DFT-r2SCAN run on tetragonal FeAu(001) surface (P4/nmm) finished: work function Φ = 4.77 eV
DFT-r2SCAN run on CaCo2Pt10Sn3 (P4/mmm) finished: max. atomic moment = 1.96 μ_B, magnetization = 0.00 T, absolute spin polarisation at the Fermi level = 0.00 %, energy gain of the FM state over the most stable alternative spin configuration = -23 meV per magnetic atom
DFT-r2SCAN run on tetragonal NaLi2Sc5Co4 (P4/mmm) finished: density = 3.65 g/cc, signed distance to the hull of all other phases (positive above) = 14 meV atom⁻¹, atomisation energy per atom = 3.79 eV per atom, D(E_F) = 0.41 per eV per atom
DFT-r2SCAN run on HgBeS2 (I-42d) finished: average volume per atom = 19.2 A^3/atom
Slack's formula on r²SCAN's elastic constants run on sillimanite (Al2SiO5) finished: κ_L (Slack, 300 K) = 9.6 W/mK; vs measured: thermal conductivity = 9.11 W/(m K) (sillimanite, 298 K)
DFT-r2SCAN run on cubic La4Pd6O19(211) surface (I23) finished: surface energy per unit area = 1.29 J/m2
DFT-r2SCAN run on trigonal Ag2GaAl2C(0001) surface (P-3m1) finished: surface energy per unit area = 0.87 J/m2
DFT-r2SCAN run on rhombohedral Zn3In3N4 (R3m) finished: magnetic moment = 0.00 μB per atom
DFT-HSE06 run on rhombohedral CsLa3P2Se2 (R-3m) finished: magnetic moment = 0.00 μB per atom
a fit to the RPA's screening (on r²SCAN's bands) run on rhombohedral MgGeS2 (R-3m) finished: inverse screening length = 1.26 Å⁻¹
DFT-r2SCAN run on monoclinic Ca2PbSnSi2O10 (P21) finished: elastic shear modulus = 32 GPa, modulus of elasticity in tension = 86 GPa
DFT-r2SCAN run on TiAl2Ge (Cmcm), (111) surface finished: surface energy per unit area = 0.88 J/m2
r²SCAN+rVV10 run on PrLuO3 perovskite (remark: 4f moments left out) finished: magnetic moment = 0.00 μB per atom
DFT-HSE06 run on monoclinic Cu8Mo3O16(SO4) (Pm) finished: average volume per atom = 13.4 A^3/atom
RPA on RPBE's orbitals, for r²SCAN's lowest face run on SrBe3O4 (P-62c) finished: surface energy in the random phase approximation = 0.99 J/m2
DFT-r2SCAN run on orthorhombic YMg4Cu(230) surface (Cmmm) finished: surface energy per unit area = 1.01 J/m2
r²SCAN+rVV10 run on monoclinic TlRhO2(OH)2 (Pc) finished: ΔE_f = -0.97 eV per atom
DFT-r2SCAN run on orthorhombic BaCe2ZrN4 (Cmmm) finished: bulk modulus K = 135 GPa
DD-r²SCANH with spin-orbit coupling run on monoclinic SbSe2 (C2/m) finished: DD-r2SCANH minimum direct gap minus fundamental gap = 0.36 eV
DFT-r2SCAN run on hexagonal WSi2N4 (P-6m2) finished: ΔE_f = -1.11 eV per atom
BEEF-vdW run on monoclinic TaReO6 (P21), Ag interstitial (remark: in a cell of 16 atoms, may include the filling of a band) finished: Ag–host binding energy for a single guest atom = -0.69 eV
DFT-r2SCAN run on cubic Li2CuZn (Fm-3m) finished: density = 4.49 g/cc, atomisation energy per atom = 2.15 eV per atom, D(E_F) = 0.31 per eV per atom
r²SCAN+rVV10 run on trigonal NaSr6Ni8Ir2Zn3Si2 (P-3m1) finished: average volume per atom = 21.8 A^3/atom
DFT-r2SCAN run on Os2Ir3Pd2 (R-3m), no spin finished: ΔE_f = 0.10 eV per atom